* CF2 on p(2×1)-O/W(110), 0.5 ML O in threefold hollows, non-dissociative adsorption, θ = 0.88 nm⁻²: rev-vdW-DF2 (remark: at best metastable, as a reacted form is lower in r2SCAN+rVV10) shortest bond from adsorbate C to surface W 2.11 Å